Calculations on interstitial O in amorphous InGaZnO4 (at a site where it rests at charge 0 as a peroxide ion, with O bonded to Zn at 1.97 Å, Zn at 2.02 Å, In at 2.52 Å, and O bonded to Ga at 1.92 Å, In at 2.23 Å) with HISS (remark: a learned potential made the glass; not checked against measurements, and a related check on crystals missed; a single hole may be bound too weakly; one site in one model; a lower form of another sort isn't counted) yield a trap depth E<sub>c</sub> − E<sub>t</sub> (0/1−) of 0.67 eV, a trap depth E<sub>c</sub> − E<sub>t</sub> (1−/2−) of 1.78 eV, a trap level E<sub>t</sub> − E<sub>v</sub> (0/1−) of 2.76 eV and a trap level E<sub>t</sub> − E<sub>v</sub> (1−/2−) of 1.65 eV.